DFT results

With PBE, we obtain for B5N2As3 (space group Imm2) (at 12 gigapascals) a longest distance from B to its first shell of neighbours of 1.728 Å and a change in volume of -5.802 %.